Simulation summary

A substitutional B impurity at the Si site complexed with the O interstitial in 4H-silicon carbide (4H polytype, charge 0, spin 1/2, on the hexagonal site of Si, about C1 symmetry, nucleus: C with 1 O at 1.44 Å and 3 Si at 1.86 to 1.88 Å, 3.62 Å from the atom with the most spin) was studied in DFT-HSE06, where its isotropic ¹³C hyperfine coupling constant equals 11.4 MHz, its dipolar part of the ¹³C hyperfine interaction, (A∥ − A_iso)/2 equals 3.46 MHz, its Voronoi atomic spin population ρ equals 0.022 electrons, its PAW-sphere s spin population of the atom equals 0.002 electrons and its p contribution to the site's PAW-sphere spin magnetisation equals 0.014 electrons.